formula & case & theory & bond length H-Si (at the defect, 64-site cell, one k-point) [Å] & bond length O-Si (the shortest at the defect, 64-site cell, one k-point) [Å] \\
\hline
Si & interstitial hydrogen atom adjacent to an interstitial oxygen atom, Cs-symmetric defect, net charge -1 & HSE06 at r2SCAN's lattice & 1.644 & 1.599 \\